First-principles data

With r²SCAN, we obtain for Ni3Al7 in Im-3m a density of 4.24 g/cm³, an energy above competing phases of 34 meV/atom, a cohesive energy of 4.37 eV/atom and a states at Fermi level of 0.26 per eV per atom.
With r²SCAN+rVV10, we obtain for aluminum tantalum oxide (AlTaO<sub>4</sub>) in P2/c a density of 7.55 g/cm³, an energy above competing phases of 8 meV/atom and a cohesive energy of 7.17 eV/atom. When AlTaO4 (alumotantite, Pbcn) is measured, the density is 7.47 g/cm³.
Calculations on MnTa<sub>4</sub>C<sub>2</sub>S<sub>4</sub> in R-3m with r²SCAN+rVV10 yield a density of 9.40 g/cm³, an energy above competing phases of 65 meV/atom, a cohesive energy of 6.87 eV/atom and a states at Fermi level of 0.22 per eV per atom.
With r²SCAN, we obtain for titanium sulfide (TiS<sub>2</sub>) in R3m (nonmagnetic calculation) a density of 3.14 g/cm³ and a cohesive energy of 5.01 eV/atom. Experiment gives TiS2 (P-3m1) a density of 3.22 g/cm³ (approximate) and a cohesive energy of 4.94 eV per atom (heats of formation).
Calculations on Ruddlesden-Popper SrLa<sub>2</sub>Al<sub>2</sub>O<sub>7</sub> in I4/mmm with r²SCAN yield a density of 6.09 g/cm³, an energy above competing phases of 8 meV/atom and a cohesive energy of 6.57 eV/atom.
Calculations on Ba3Ta2S7 in I4/mmm with r²SCAN+rVV10 yield a density of 5.66 g/cm³, an energy above competing phases of 30 meV/atom, a cohesive energy of 5.60 eV/atom and a states at Fermi level of 0.20 per eV per atom.
With r²SCAN, we obtain for erbium silver selenide (ErAgSe<sub>2</sub>) in P2<sub>1</sub>2<sub>1</sub>2<sub>1</sub> a density of 7.39 g/cm³ and an energy above competing phases of 7 meV/atom. When it is measured, the density is 7.25 g/cm³ (orthorhombic, AgErSe2 type, direct density measurement).
With r²SCAN, we obtain for LuBiO3 in R3c a density of 9.41 g/cm³, an energy above competing phases of 42 meV/atom and a cohesive energy of 5.56 eV/atom.
With r²SCAN, we obtain for copper scandium iridium oxide (CuSc<sub>17</sub>Ir<sub>6</sub>O<sub>36</sub>) in P1 a density of 6.06 g/cm³, an energy above competing phases of 83 meV/atom and a cohesive energy of 6.52 eV/atom.
Calculations on layered perovskite Sr<sub>2</sub>Nb<sub>2</sub>O<sub>7</sub> in Cmc2<sub>1</sub> with r²SCAN yield a density of 5.15 g/cm³, an energy above competing phases of -9 meV/atom and a cohesive energy of 6.50 eV/atom. As measured, it has a density of 5.1 g/cm³ (X-ray density).
Calculations on CsZnF4 in P4/mmm with r²SCAN yield a density of 4.67 g/cm³, an energy above competing phases of 22 meV/atom, a cohesive energy of 3.30 eV/atom and a states at Fermi level of 0.11 per eV per atom.
Calculations on the Hf-Ga-Al compound Hf<sub>2</sub>Ga<sub>2</sub>Al in Fdd2 with r²SCAN yield a density of 9.95 g/cm³, an energy above competing phases of -12 meV/atom, a cohesive energy of 4.97 eV/atom and a states at Fermi level of 0.48 per eV per atom.
With r²SCAN+rVV10, we obtain for ordered In<sub>0.25</sub>Ga<sub>0.75</sub>Te in P6<sub>3</sub>mc a density of 5.47 g/cm³, an energy above competing phases of 17 meV/atom and a cohesive energy of 3.12 eV/atom.
Calculations on Lu2Se3 in Fddd with r²SCAN yield a density of 7.21 g/cm³, an energy above competing phases of -152 meV/atom and a cohesive energy of 5.34 eV/atom.
With r²SCAN, we obtain for zirconium nickel silicide (ZrNi<sub>2</sub>Si<sub>2</sub>) in P4/nmm (nonmagnetic calculation) a density of 6.51 g/cm³, a cohesive energy of 5.70 eV/atom and a states at Fermi level of 0.358 per eV per atom.
Calculations on alpha-Ta<sub>5</sub>Si<sub>3</sub> in I4/mcm with r²SCAN yield a density of 13.00 g/cm³, an energy above competing phases of -61 meV/atom, a cohesive energy of 7.39 eV/atom and a states at Fermi level of 0.33 per eV per atom. In the lab, Ta5Si3 (I4/mcm) shows a density of 13.1 g/cm³ (α).